Au (100) surface (space group C2/m, no. 12), film thickness 8.9 Å by HSE06 hybrid DFT -> near-Fermi-level density of states (DOS, window half-width ≈ 0.4 eV) 0.276 states/eV per atom
TiNbGa6 (space group P4/mmm, no. 123), silicon at the gallium position (Si_Ga) (next to 8 Ga and 4 Nb), 1 out of 24 by DFT (PBEsol) -> near-Fermi-level density of states (DOS, window half-width ≈ 0.4 eV) 0.256 states/eV per atom